First-principles data

Calculations on Gd6MnBi2 (space group P-62m) with DFT (r2SCAN) yield a total magnetic moment per atom of 4.9 μB per atom.

With r²SCAN+rVV10, we obtain for HfNAt (space group Pmmn) an E$_{form}$ of -1.5 eV atom⁻¹.